DFT results

## OH-terminated amorphous SiO2 (4.1 OH nm⁻²), reaction O-H* + Hf(MeCp)2Me2 → O-Hf(MeCp)2Me* + CH4 (Hf(MeCp)2Me2 = dimethylbis(methylcyclopentadienyl)hafnium) at a full inhibitor layer of acetic acid (bound by AcOH + OH* → C2H3O2* + H2O; 3.4 per nm²), less one molecule per cell,, in-plane cell area 1.45 nm², pressure of the gas 10 Pa
transition-state theory on rev-vdW-DF2//r2SCAN+rVV10 results
remark: not checked against measurements; an unconfirmed saddle; one patch of a glass that a learned potential made; the slab has a lower form; with estimated vibrations
k_B T² d ln k/dT for the reaction from the adsorbed state at 250 °C: 0.68 eV
log10[k(250 °C)/s⁻¹] for the adsorbed precursor state reacting: 4.7
log10 k_r (reverse reaction, k_r in s⁻¹) at 250 °C: -11.7
log10 of the reactive sticking coefficient at 250 °C: -7.9

## clean (0001) facet of Ru, reaction Ru(EtCp)(dmpd) → C14H19Ru* + H* (by C-H scission; Ru(EtCp)(dmpd) = (2,4-dimethylpentadienyl)(ethylcyclopentadienyl)ruthenium) at a full inhibitor layer of 3-hexyne (bound by hexyne → C6H9* + ½ H2; 3.2 per nm²), in-plane cell area 1.57 nm², pressure of the gas 10 Pa
transition-state theory on r2SCAN+rVV10 results
remark: not checked against measurements; with estimated vibrations
k_B T² d ln k/dT for the reaction from the adsorbed state at 250 °C: 1.99 eV
log10 A (s⁻¹), reaction from the adsorbed state, 250 °C: 14.0
log10[k(250 °C)/s⁻¹] for the adsorbed precursor state reacting: -5.1
log10 of the reactive sticking coefficient at 250 °C: -18.2

## clean (110) facet of W, reaction [C4H7O]* + HfI4 → I* + [C4H7O]HfI3* at a full inhibitor layer of butanal (bound by butanal → C4H7O* + ½ H2; 4.0 per nm²), in-plane cell area 1.48 nm², pressure of the gas 10 Pa
transition-state theory on optB88-vdW//r2SCAN+rVV10 results
remark: not checked against measurements; from a constrained structure, not a true saddle; the top may be a constrained point on the way into the layer; with estimated vibrations
k_B T² d ln k/dT for the reaction from the adsorbed state at 250 °C: 0.27 eV
log10[k(250 °C)/s⁻¹] for the adsorbed precursor state reacting: 9.5
log10 of the one-way (forward) rate per site in s⁻¹ at 250 °C, with no reverse reaction: -0.4

## amorphous Si3N4 film surface with NH2 and NH site densities of 4.3 and 4.3 nm⁻², respectively, reaction N-H* + Ru(EtCp)2 → N-Ru(EtCp)* + EtCpH (Ru(EtCp)2 = bis(ethylcyclopentadienyl)ruthenium) at a full inhibitor layer of trichloro(propyl)silane (bound by Si(nPr)Cl3 + H* → SiC3H7Cl2* + HCl; 2.6 per nm²), less one molecule per cell,, in-plane cell area 1.16 nm², pressure of the gas 10 Pa
transition-state theory on r2SCAN+rVV10 results
remark: not checked against measurements; its edge-sharing tetrahedra may be unusually reactive; one patch of a glass that a learned potential made; the slab has a lower form; with estimated vibrations
k_B T² d ln k/dT for the reaction from the adsorbed state at 250 °C: 3.57 eV
log10 A (s⁻¹), reaction from the adsorbed state, 250 °C: 12.9
log10[k(250 °C)/s⁻¹] for the adsorbed precursor state reacting: -21.4
log10 k_r (reverse reaction, k_r in s⁻¹) at 250 °C: 6.5
log10 of the reactive sticking coefficient at 250 °C: -33.5

## amorphous HfO2 with 6.7 OH per nm², reaction O-H* + Ru(EtCp)(NC4H4) → O-Ru(EtCp)* + pyrrole (Ru(EtCp)(NC4H4) = (ethylcyclopentadienyl)(pyrrolyl)ruthenium), 1.19 nm² cell, gas at 10 Pa
transition-state theory on ωB97M-V//r2SCAN+rVV10 results
remark: r2SCAN+rVV10 missed its lab check on sticking probabilities; one patch of a glass that a learned potential made
k_B T² d ln k/dT for the reaction from the adsorbed state at 250 °C: 1.98 eV
log10[k(250 °C)/s⁻¹] for the adsorbed precursor state reacting: -6.7
log10 k_r (reverse reaction, k_r in s⁻¹) at 250 °C: 12.4
log10 of the reactive sticking coefficient at 250 °C: -7.2

## amorphous Al2O3 with 7.2 OH per nm², reaction C2H5O* + H2 → EtOH + H* at a full inhibitor layer of ethanol (bound by EtOH + OH* → C2H5O* + H2O; 5.4 per nm²), 1.11 nm² cell, gas at 10 Pa
transition-state theory on HSE06-D3(BJ)//r2SCAN+rVV10 results
remark: r2SCAN+rVV10 missed its lab check on layers' densities and losses; one patch of a glass that a learned potential made; the reference surface relaxed to a lower form; the slab has a lower form
k_B T² d ln k/dT for the reaction from the adsorbed state at 250 °C: 1.48 eV
log10[k(250 °C)/s⁻¹] for the adsorbed precursor state reacting: -2.9
log10 k_r (reverse reaction, k_r in s⁻¹) at 250 °C: 12.3
Arrhenius activation energy for product desorption into the gas phase at 250 °C: 0.54 eV
log10 k_des (k_des in s⁻¹) for the gaseous product at 250 °C: 12.9
log10 of the reactive sticking coefficient at 250 °C: -17.1

## bare Cu(111), reaction Hf(NMe2)4 → C8H23HfN4* + H* (by C-H scission; Hf(NMe2)4 = tetrakis(dimethylamido)hafnium) at a full inhibitor layer of 3-hexyne (bound by hexyne → C6H9* + ½ H2; 2.7 per nm²), 1.48 nm² cell, gas at 10 Pa
transition-state theory on optB88-vdW//r2SCAN+rVV10 results
remark: not checked against measurements; an unconfirmed saddle; the inhibitors move aside, over an unknown barrier; with estimated vibrations
k_B T² d ln k/dT for the reaction from the adsorbed state at 250 °C: 1.50 eV
log10[k(250 °C)/s⁻¹] for the adsorbed precursor state reacting: -4.6
log10 of the reactive sticking coefficient at 250 °C: -16.7

## clean (110) facet of Mo, reaction tBuCOOH → C5H9O* + O* + H* (in which further bonds part too; tBuCOOH = pivalic acid), in-plane cell area 1.12 nm², pressure of the gas 10 Pa
transition-state theory on r2SCAN+rVV10 results
remark: this method missed its lab check on sticking probabilities
k_B T² d ln k/dT for the reaction from the adsorbed state at 250 °C: 0.35 eV
log10 A (s⁻¹), reaction from the adsorbed state, 250 °C: 13.0
log10[k(250 °C)/s⁻¹] for the adsorbed precursor state reacting: 9.7
log10 of the reactive sticking coefficient at 250 °C: 0.0